rhombohedral TlTaF6 (R-3m) by HSE06+BSE → median energy of the optical transitions 8.041 eV
orthorhombic ZnGeP2 (Aem2) by DFT (r2SCAN) → median energy of the optical transitions 4.241 eV, energy relative to the I-42d order 34.94 meV/atom
K2MgCl2I2 (I4/mmm), at 2 GPa by G0W0+BSE → median energy of the optical transitions 8.655 eV
AlSe (Pnnm) by TASK → median energy of the optical transitions 6.598 eV
BaCaAl4O8 (Pm), -2.25% biaxial strain in the (100) plane by SCAN → median energy of the optical transitions 12.62 eV, energy relative to the unstrained cell 11.35 meV/atom, mean in-plane stress, positive in tension -7.311 GPa
rhombohedral CaSiF6 (R-3), ε_[0001] = +1%, uniaxial by DFT-PBEsol → median energy of the optical transitions 16.42 eV, uniaxial stress, positive in tension 0.352 GPa
CsKSe (P4/nmm), on the lattice of CsTlSe by AM05 → median energy of the optical transitions 5.148 eV
CuGaO2 (Pna21), -2.4% uniaxial strain along [001] by mBEEF → median energy of the optical transitions 4.803 eV
tetragonal Li2TlCl5 (I4mm) by r2SCAN+D3(BJ) → median energy of the optical transitions 9.266 eV
AgGaSO (P1), P1 order with 60% unlike pairs by DFT-PBEsol (remark: doubtful: a label or description may not fit the structure that was computed) → median energy of the optical transitions 5.368 eV, energy relative to the I212121 order 3.561 meV/atom
fcc Ar (Fm-3m) by DFT (LDA) → median energy of the optical transitions 14.20 eV
SrAsH (R3m), +1.5% biaxial strain in the (0001) plane, other dimensions held by HSE06+BSE → median energy of the optical transitions 3.855 eV
orthorhombic Pb3SnSe3Te (Amm2) by TASK → median energy of the optical transitions 3.175 eV
tetragonal Pb3CdSe4 (I4/mmm) by TM → median energy of the optical transitions 2.656 eV
monoclinic PdGeTe3 (C2/m) by SCAN → median energy of the optical transitions 2.257 eV
orthorhombic InGa2AlSb4 (Fmm2) by hybrid DFT (HSE06) → median energy of the optical transitions 3.755 eV
orthorhombic MgCd2Zn2O5 (C222) by DFT (r2SCAN) → median energy of the optical transitions 6.628 eV, energy relative to the I-4m2 order -2.712 meV/atom
cubic TlCaF3 (Pm-3m) by DFT (r2SCAN) → median energy of the optical transitions 8.456 eV
trigonal Al3B3N3SbP2 (P31m), (0001) biaxial strain, ε_∥ = +1.5%, ε_⊥ = 0 by TASK → median energy of the optical transitions 6.343 eV
monoclinic ScBiSb2S3Te3 (Pm) by HSE06+BSE → median energy of the optical transitions 2.767 eV
LiCa2AgCl6 (R3), at 1.5 GPa by DFT-PBEsol → median energy of the optical transitions 8.802 eV
zinc-blende SiSn by B3LYP (remark: doubtful: the result may have an error that comes from the set-up or the analysis) → median energy of the optical transitions 4.008 eV
orthorhombic CsMg3ZnPAs2 (Pmm2) by G0W0+BSE → median energy of the optical transitions 4.391 eV
K2NiF4-type Ba2ZrO4, +3% uniaxial deformation along [001], cell otherwise fixed by DFT-PBEsol → median energy of the optical transitions 7.849 eV, energy relative to the unstrained cell 7.966 meV/atom, uniaxial stress, positive in tension 5.149 GPa
YbFCl (P4/nmm) by TASK (remark: 4f levels left out) → median energy of the optical transitions 13.13 eV
TiZr2S5Se (Cm), -2.25% biaxial strain in the (001) plane by MVS → median energy of the optical transitions 3.400 eV
tetragonal CaSnO3 (P4/mbm) by mBJ → median energy of the optical transitions 10.59 eV
orthorhombic K2SBr3F3 (Fmm2) by DFT-PBEsol → median energy of the optical transitions 4.327 eV
orthorhombic HfSi3C4 (Amm2), ordered Pm structure by DFT (r2SCAN) → median energy of the optical transitions 5.955 eV, energy relative to the Amm2 order 0.000 meV/atom
monoclinic Ca2ZrPbO6 (P2_1/c), keeping the Sr2ZrPbO6 lattice by DFT (r2SCAN) → median energy of the optical transitions 6.976 eV
ThRhAs (F-43m) by DFT-PBEsol → median energy of the optical transitions 2.763 eV
monoclinic In4S2Se3Te (Pm), 3 GPa by r2SCAN+D3(BJ) → median energy of the optical transitions 4.378 eV